First-principles data

An O atom (of a hydroxyl; neighbours Zn at 2.02 Å (which has 4 O), Zn at 2.14 Å (3 O), In at 2.16 Å (5 O); H at 0.984 Å; 0.98 Å from the defect) at interstitial H (charge -1; as a hydroxyl; nearest metals Ga at 2.5 Å, Zn at 2.6 Å, Zn at 2.6 Å, In at 2.6 Å and Zn at 2.7 Å) in amorphous In-Ga-Zn oxide (In:Ga:Zn = 1:1:4) was studied in DFT-r2SCAN (remark: such values missed their lab check; a learned potential made the glass; it may ionize in a larger cell; metals trap two of the electrons, and in HSE06 such forms are almost never as stable as charge +1), where its ¹⁷O quadrupolar coupling constant C_Q equals -5.52 MHz and its quadrupole asymmetry parameter η equals 0.61.
Within LDA on r2SCAN+rVV10 geometries, a w-AlN(0001) parallel-plate capacitor (MoSi2(110) plates, shorted, V = 0) (8 cation planes thick, tetragonal MoSi2 strained to fit the film, abrupt single-domain model) (remark: the same calculation in r2SCAN+rVV10 missed its lab check; an electrode reconstructed; includes any change in the interface's bonding) is found to have a switching-induced shift of the electron injection barrier (P away from minus toward the electrode) of 0.06 eV.
Within r2SCAN+rVV10, O-covered Pt(111) at a coverage of 1.2 O atoms/nm², starting from the clean surface (cell area 0.80 nm²) (remark: from a provisional projection; r2SCAN+rVV10's magnetism here may be an artefact) is found to have a mean O–Pt pair ICOHP at the fcc adsorption site (added O coordinated by 3 Pt) of -3.19 eV and an average order of the O–Pt bonds as given by ICOBI for added oxygen occupying an fcc hollow and attached to 3 Pt of 0.42.
Within r2SCAN+rVV10, a surface O atom (bonded to 2 H and Hf; donating an H bond to Br; 0.4 Å above the adsorbate-free surface's top heavy atom) beside reacted HBr (split into Br (on Hf) and H (on O)) on hydroxylated monoclinic HfO2 (-111) facet with 2.3 terminal OH and 2.3 μ-OH groups per nm² (0.76 nm⁻² coverage) (remark: other products may be lower) is found to have a minimum O–H bond length of 0.97 Å, a d_max(O–H) of 0.99 Å, an O–Hf bond length of 2.29 Å and a r(H···Br) as hydrogen-bond donor of 2.21 Å.